Calculated properties

1. La8Sn3Bi3 (space group C2, #5), Mössbauer signal from 119Sn nuclei: r2SCAN+rVV10 mean isomer shift δ with respect to CaSnO3 or SnO2 1.90 mm/s
2. CaMg6NiO8 (space group P4/mmm, #123): r2SCAN+U shortest Ni–O bond length 2.01 Å, shortest Mg–O bond length 2.07 Å, shortest Ca–O bond length 2.16 Å
3. BaP10 (space group Cmc21): r2SCAN shear modulus 21.0 GPa, Young's modulus 51.0 GPa, Poisson ratio 0.22, crystallographic density Dx 2.94 g/cm³, hydrostatic bulk modulus 25.9 GPa, Ranganathan–Ostoja-Starzewski anisotropy index 2.4
4. KLiCrCl6 (space group C2, #5): HSE06 calculated smallest valence-to-conduction band separation at the same k-point 1.34 eV